We ran BEEF-vdW on Zn₃Hg₃Se₄Te₂ (Cm) (remark: doubtful: it includes the strain energy of another functional's geometry) and found that its energy of mixing from Hg3Se2Te and Zn3Se2Te in the P31m structure is 16.93 meV/atom.